Simulation summary

formula; space group; method; remark; result; expt.
B4AlNP4; R3m, #160; PET-OMat-S (machine-learned potential); -; "elastic modulus C44 113.8 GPa; Voigt-Reuss-Hill Poisson ratio ν_VRH 0.161; longitudinal acoustic velocity (polycrystalline average) 10.66 km s⁻¹; transverse elastic wave velocity in the polycrystal 6.775 km s⁻¹; θ_D^el 976.6 K"; -
palladium cobalt silicide (PdCo2Si6); P-3m1, #164; MACE-MPA-0 (machine-learned potential); -; elastic modulus C44 55.41 GPa; -
cadmium indium vanadium arsenide (Cd2InVAs4); I-4, #82; PET-OMAD-S (machine-learned potential); -; elastic modulus C44 14.99 GPa; -
B2 TiRu; -; DFT-LDA; -; elastic modulus C44 94.28 GPa; -
Li4In2PbSn intermetallic; R-3m, #166; SevenNet-l3i5 (machine-learned potential); -; elastic modulus C44 7.74 GPa; -
barium strontium hafnium oxide (Ba2SrHf3O9); P-3m1, #164; MACE-MPA-0 (machine-learned potential); -; "elastic modulus C44 103.1 GPa; Voigt-Reuss-Hill Poisson ratio ν_VRH 0.249; longitudinal acoustic velocity (polycrystalline average) 6.077 km s⁻¹; transverse elastic wave velocity in the polycrystal 3.514 km s⁻¹; θ_D^el 474.6 K"; -
yttrium scandium gallium nitride (YSc2GaN4); P4/mmm, #123; DFT-LDA; -; "elastic modulus C44 132.4 GPa; Voigt-Reuss-Hill Poisson ratio ν_VRH 0.227; longitudinal acoustic velocity (polycrystalline average) 8.315 km s⁻¹; transverse elastic wave velocity in the polycrystal 4.945 km s⁻¹; θ_D^el 722.6 K"; -
CaZn2Ga2 intermetallic; P4/nmm, #129; PET-OMAD-S (machine-learned potential); -; elastic modulus C44 38.80 GPa; -
Cd7S6Se; R3m, #160; Stillinger-Weber (force field); -; elastic modulus C44 37.25 GPa; -
scandium aluminum nitride (Sc4AlN5); I4/mmm, #139; PET-OMAD-S (machine-learned potential); -; "elastic modulus C44 173.4 GPa; Voigt-Reuss-Hill Poisson ratio ν_VRH 0.174; longitudinal acoustic velocity (polycrystalline average) 9.880 km s⁻¹; transverse elastic wave velocity in the polycrystal 6.208 km s⁻¹; θ_D^el 924.7 K"; -
BeZn2S2Se; P3m1; PET-OMat-S+D3(BJ) (machine-learned potential); -; "elastic modulus C44 33.01 GPa; Voigt-Reuss-Hill Poisson ratio ν_VRH 0.291; longitudinal acoustic velocity (polycrystalline average) 5.434 km s⁻¹; transverse elastic wave velocity in the polycrystal 2.948 km s⁻¹; θ_D^el 369.5 K"; -
fluorite-type nickel disilicide; -; DFT (PBEsol); -; "elastic modulus C44 74.44 GPa; Voigt-Reuss-Hill Poisson ratio ν_VRH 0.353; longitudinal acoustic velocity (polycrystalline average) 6.857 km s⁻¹; transverse elastic wave velocity in the polycrystal 3.267 km s⁻¹; θ_D^el 463.9 K"; -
Na6PBi; P-6m2, #187; PET-MAD-S 1.6 (machine-learned potential); -; "elastic modulus C44 6.57 GPa; Voigt-Reuss-Hill Poisson ratio ν_VRH 0.295; longitudinal acoustic velocity (polycrystalline average) 3.463 km s⁻¹; transverse elastic wave velocity in the polycrystal 1.868 km s⁻¹; θ_D^el 207.3 K"; -
AlB2-type niobium diboride; -; PET-MAD-S 1.6 (machine-learned potential); -; "elastic modulus C44 195.8 GPa; Voigt-Reuss-Hill Poisson ratio ν_VRH 0.180; longitudinal acoustic velocity (polycrystalline average) 7.798 km s⁻¹; transverse elastic wave velocity in the polycrystal 4.873 km s⁻¹; θ_D^el 759.4 K"; Debye temperature 617 K (calorimetric, low-temperature heat capacity)
indium gallium sulfide (InGaS2); P-6m2, #187; SevenNet-l3i5+D3(BJ) (machine-learned potential); -; "elastic modulus C44 5.67 GPa; Voigt-Reuss-Hill Poisson ratio ν_VRH 0.338"; -
tungsten chromium aluminum carbide (WCrAlC); P6_3mc, #186; MACE-MPA-0 (machine-learned potential); -; "elastic modulus C44 116.2 GPa; Voigt-Reuss-Hill Poisson ratio ν_VRH 0.284; longitudinal acoustic velocity (polycrystalline average) 6.188 km s⁻¹; transverse elastic wave velocity in the polycrystal 3.400 km s⁻¹; θ_D^el 487.4 K"; -
InAl2Sb3; P3m1; MACE-MPA-0 (machine-learned potential); -; "elastic modulus C44 18.66 GPa; Voigt-Reuss-Hill Poisson ratio ν_VRH 0.299; empirical Vickers hardness estimate 3.249 GPa; longitudinal acoustic velocity (polycrystalline average) 4.022 km s⁻¹; transverse elastic wave velocity in the polycrystal 2.152 km s⁻¹; θ_D^el 225.8 K"; -
Fe5Co2PdNi2; P4/mmm; EAM (force field); doubtful: it relaxed to a cell whose proportions differ from the given one's by over 8%; "elastic modulus C44 108.4 GPa; Voigt-Reuss-Hill Poisson ratio ν_VRH 0.348"; -
Ti2CrCN2; P3m1, #156; MACE-MPA-0 (machine-learned potential); -; "elastic modulus C44 167.4 GPa; Voigt-Reuss-Hill Poisson ratio ν_VRH 0.246; longitudinal acoustic velocity (polycrystalline average) 9.075 km s⁻¹; transverse elastic wave velocity in the polycrystal 5.270 km s⁻¹; θ_D^el 833.8 K"; -
MnCo4Ni3 intermetallic; P-4m2, #115; MEAM (force field); -; "elastic modulus C44 94.02 GPa; Voigt-Reuss-Hill Poisson ratio ν_VRH 0.318; longitudinal acoustic velocity (polycrystalline average) 5.851 km s⁻¹; transverse elastic wave velocity in the polycrystal 3.024 km s⁻¹; θ_D^el 451.1 K"; -
rock-salt lanthanum antimonide; -; DFT (PBEsol); -; elastic modulus C44 18.14 GPa; -
GeSiC2; I-42d, #122; PET-MAD-S 1.6 (machine-learned potential); -; "elastic modulus C44 213.3 GPa; Voigt-Reuss-Hill Poisson ratio ν_VRH 0.167; empirical Vickers hardness estimate 24.92 GPa; longitudinal acoustic velocity (polycrystalline average) 9.421 km s⁻¹; transverse elastic wave velocity in the polycrystal 5.955 km s⁻¹; θ_D^el 873.7 K"; -
Ta4NBr; P4mm, #99; MACE-MPA-0 (machine-learned potential); -; "elastic modulus C44 7.35 GPa; Voigt-Reuss-Hill Poisson ratio ν_VRH 0.368"; -
LuCuNI; P3m1, #156; PET-OMat-S+D3(BJ) (machine-learned potential); -; elastic modulus C44 28.69 GPa; -